DFT results

crystal  symmetry  case  method  remark  defect formation enthalpy ΔHf [eV]
Bi2Ni2HfMg  Fdd2, orthorhombic  neutral hafnium on the bismuth site (Hf(Bi)), 24-atom simulation cell, with respect to the elemental phases  PET-OMat-S+D3(BJ) (machine-learned potential)  -  1.51
Al7P2As3Sb2  R3m, rhombohedral  neutral vacant aluminum site (Va(Al)) (site 4 of 7), 56-atom simulation cell, with respect to the elemental phases  SevenNet-0 (machine-learned potential)  -  2.57
AlPt4La2Ge3  P-4m2, tetragonal  neutral vacant platinum site (Va(Pt)) (site 1 of 3), 30-atom simulation cell, with respect to the elemental phases  DFT-r2SCAN  -  1.32
Al6PAs3Sb2  Pm, monoclinic  neutral phosphorus on the arsenic site (P(As)) (site 1 of 3), 24-atom simulation cell, with respect to the elemental phases  LAK  doubtful: it includes the strain energy of another functional's geometry  -0.30
RuMoHf2  P4/mmm, tetragonal  neutral ruthenium on the hafnium site (Ru(Hf)), 32-atom simulation cell, with respect to the elemental phases  DFT-PBEsol  -  1.12
W3ReS4Se4  Pmm2  neutral S vacancy (next to 1 Re and 2 W), 24-atom cell, from the pure elements  r2SCAN+rVV10  -  2.71
MoWSSe2Te  P3m1, trigonal  neutral selenium on the tellurium site (Se(Te)) (site 1 of 2), 48-atom simulation cell, with respect to the elemental phases  HSE06+D3(BJ)  doubtful: it includes the strain energy of another functional's geometry  -0.81
Rb2MnI6  Fm-3m  neutral I-on-Mn antisite, 36-atom cell, from the pure elements  DFT-PBEsol  -  1.97